DFT results

[DFT-r2SCAN] amorphous Ga-Zn oxide (Ga:Zn = 1:2), O vacancy holding one H (charge +1) (remark: not checked against measurements; a learned potential made the glass; without the cell's charged background, about 0.2 eV higher per unit of positive charge; with the core hole its sign may differ; some sites include a lasting rearrangement of the glass): O 1s core-level shift ΔE_B in the initial-state approximation, averaged over all O within 4 Å of the defect and referenced to those atoms without the defect (mean value for 21 sites) = 0.08 eV, initial-state chemical shift of the O 1s binding energy (average for neighbouring O atoms up to 4 Å from the defect, relative to their own defect-free values, lower end of the range over 21 sites) = -0.22 eV, initial-state ΔE_B(O 1s) (mean for the defect's O neighbors within 4 Å, referenced to the same atoms in the defect-free cell, highest of 21 sites) = 0.25 eV
[r2SCAN on HSE06 geometries] α-gallium nitride, pair made of a Fe atom occupying a Ga lattice site and a Ge atom occupying a Ga lattice site, charge 0, spin 2, about C1 symmetry, nucleus: Ga with 4 N at 1.94 to 1.95 Å, 3.22 Å from the atom with the most spin (remark: the sign means little, as η is near 1): nuclear quadrupole coupling constant (NQCC) of gallium-69 = -5.27 MHz